one-shot HSE06 on r2SCAN+rVV10 orbitals and geometries gives a free-standing (001) slab of polar orthorhombic (Pca21) ZrO2 with 6 cation layers (polar axis c, 1×2 cell, with 2 × (OH⁻ added on the positive face and H⁺ added on the negative face), doped with 2 N for O and 1 O vacancy per 53 Å² cell, dopants in the outermost cation layer at the polarization's negative face) (remark: not checked against measurements; sensitive to the arrangement of H; the k-mesh can miss a band edge) an ionization potential (IP) on the positive-polarization side of 7.05 eV, an IP (P⁻ surface) of 7.22 eV, a χ (P⁺ surface) of 2.22 eV, an electron affinity of the negative polar surface of 2.39 eV and a calculated bandgap energy (counting any surface states) of 4.83 eV.
r2SCAN+rVV10 predicts that a freestanding Hf0.5Zr0.5O2 membrane with (111) faces and 5 cation layers, derived from the monoclinic P21/c polymorph (Hf and Zr in alternate planes, at -3% biaxial strain, bare) (remark: not checked against measurements; the k-mesh can miss a band edge) has an ionization energy of the surface with the higher vacuum level of 7.33 eV, an E_vac − E_VBM at the surface with the lower E_vac of 7.29 eV, a χ (face with higher E_vac) of 2.73 eV, an EA (lower-vacuum-level face) of 2.69 eV and a calculated bandgap energy (counting any surface states) of 4.60 eV.